Computed values

Crystal; Space group; Case; Functional; Remark; Result; lab value
Mo2SSe3; -; sheet, -1% uniaxial strain in its plane, at right angles to a shortest lattice vector; DFT-PBEsol; doubtful; ionization energy 5.3 eV; -
Bi2Te3; R-3m, No. 166; -0.75% biaxial strain in the (0001) plane; WC; doubtful: the gap is so narrow that the bands may be inverted; hole mass (harmonic mean over directions) 0.057 m_e; unstrained Bi2Te3 (R-3m): hole mass = 0.21 m_e (300 K)
Al2In4P3Sb3; P3m1, No. 156; +2.25% uniaxial strain along [0001]; PBE0; -; calculated band gap 0.7 eV; -
Sc3GaIn4N8; P3m1, No. 156; -; DFT-r2SCAN; -; volume 15 Å³/atom; -
ZrCaO3; Cm, No. 8; -2.4% biaxial strain in the (010) plane, other dimensions held; MACE-MPA-0 (machine-learned potential); -; "energy relative to the unstrained cell 13.86 meV/atom; mean in-plane stress, positive in tension -7.464 GPa"; -
TiSi2C3; P3m1, No. 156; -0.75% biaxial strain in the (0001) plane; DFT-PBEsol; -; volume 11 Å³/atom; -
NiCo; Pm-3m, No. 221; -; r2SCAN+rVV10; doubtful: the cell is unstable against strain in DFT; bulk modulus 188 GPa; -
SnPtS2Se2; -; sheet, +1.6% biaxial strain in its plane; DFT-HSE06; -; ionization energy 6.2 eV; -